Computed values

| formula | system | functional | remark | result |
|---|---|---|---|---|
| non-crystalline In-Ga oxide of metal composition In:Ga = 1:2 | Ga atom (neighbours O at 1.88, 1.91, 1.92 and 1.93 Å; H at 1.72 Å; nearest metal Ga at 2.83 Å; 1.72 Å from the defect) at interstitial H (charge -1; as H on metal; nearest metals Ga at 1.7 Å, In at 2.1 Å, Ga at 2.5 Å, Ga at 3.1 Å and Ga at 3.4 Å) | r2SCAN | such values missed their lab check; a learned potential made the glass; usually not the lowest form at this charge | ⁷¹Ga quadrupole coupling constant (C_Q) 22.6 MHz; electric-field-gradient (EFG) asymmetry η 0.34 |
| non-crystalline In-Ga oxide of metal composition In:Ga = 1:5 | Ga atom (bonded to 4 O; 3.96 Å from the defect) at an O vacancy (charge 0; the missing O was bonded to 3 Ga; nearest metals Ga at 1.5 Å, Ga at 2.0 Å, Ga at 2.1 Å, In at 3.5 Å and Ga at 3.7 Å) | LAK on r2SCAN geometries | such values missed their lab check; a learned potential made the glass | ⁷¹Ga quadrupole coupling constant (C_Q) 15.7 MHz |
| non-crystalline Ga-Zn oxide of metal composition Ga:Zn = 2:1 | Ga atom (bonded to 4 O; to 5 O without the defect; 2.21 Å from the defect) at an O vacancy (charge +2; the missing O was bonded to 2 Ga and 1 Zn; nearest metals Ga at 1.9 Å, Ga at 2.2 Å, Zn at 2.5 Å, Ga at 3.4 Å and Ga at 3.5 Å) | LAK on r2SCAN geometries | such values missed their lab check; a learned potential made the glass; the sign means little, as η is near 1 | ⁷¹Ga quadrupole coupling constant (C_Q) 19.7 MHz |
| non-crystalline Ga-Zn oxide of metal composition Ga:Zn = 5:1 | Ga atom (bonded to 5 O; to 4 O without the defect; 2.33 Å from the defect) at an O vacancy holding one H (charge +1; as H on metal; the missing O was bonded to 3 Ga; nearest metals Ga at 1.6 Å, Ga at 1.9 Å, Ga at 2.3 Å, Ga at 3.2 Å and Ga at 3.6 Å) | HSE06 on r2SCAN geometries | such values missed their lab check; a learned potential made the glass; includes a lasting rearrangement of the glass | ⁷¹Ga quadrupole coupling constant (C_Q) 20.8 MHz |